First-principles data

Calculations on CH₂C(O)CHCCHC(a) → CHC(O)CHCCHC(a) + H(a) on the Ru(0001) facet with RPBE//rev-vdW-DF2 (remark: not checked against measurements) yield a reaction energy with each species adsorbed separately of 0.34 eV.